Calculated properties

reaction H2O2 + Ge(GeH3)3(OGeH3) → H2O + Ge(GeH3)2(OGeH3)2 in aqueous solution, 1 mol dm⁻³ in pure water, undissociated forms, no explicit solvent by PBE0-D3(BJ)/SMD//B3LYP-D4 (remark: checked against only a few measurements) -> ΔG of reaction (25 °C) -347.7 kJ/mol
gaseous ScCl2(OSiMe3)⁻, doublet, anion of: dichloro(trimethylsiloxo)scandium by ωB97X-D3(BJ) -> ZPE correction 3.185 eV